compound & system & functional & remark & stretching force constant between Ca and Ge (the 2 nearest Ge among the neighbors of Ca and of its starting site) [eV/Å²] & stretching force constant between Ca and Ge (the 3rd to 4th nearest Ge among the neighbors of Ca and of its starting site) [eV/Å²] \\
\hline
zinc-blende Ge$_{0.5}$Si$_{0.5}$ & Ca atom occupying a Si lattice site, ordered cell, q = 0, Ca relaxed off-site & DFT-r2SCAN & rough, as its electronic state depends on the k-points; rough, as an atom is too loosely held to be harmonic; sensitive to a small gap between the defect's levels & 4.8 & 4.0 \\